Simulation summary

r2SCAN meta-GGA run on Ga2NP (space group Cm) finished: average volume per atom = 15 Å3/atom
DFT (PBEsol) run on In2Ni3As (space group R-3m) finished: average volume per atom = 14 Å3/atom
rev-vdW-DF2 run on AlGa3Te3Se (space group Cm), -0.5% (001) biaxial strain finished: average volume per atom = 29 Å3/atom
DFT (PBEsol) run on LaYFe2CGe2 (space group Cm), -0.5% uniaxial strain parallel to [100] finished: average volume per atom = 17 Å3/atom
WC run on Ca2PdGa3Al4 (space group P-4m2) finished: average volume per atom = 19 Å3/atom
rev-vdW-DF2 run on ZrS3 (space group Cmcm), +1% uniaxial strain parallel to [001] finished: average volume per atom = 21 Å3/atom
WC run on Al3BP4 (space group Amm2) finished: average volume per atom = 18 Å3/atom
r2SCAN+D3(BJ) run on SbAs3Se6 (space group P21/m), -1.6% uniaxial strain parallel to [100] finished: average volume per atom = 25 Å3/atom